Computed values

Calculations on tetragonal CsMoF$_{4}$ in P4/mmm, #123 with r2SCAN+U yield a volume of 19 A^3/atom.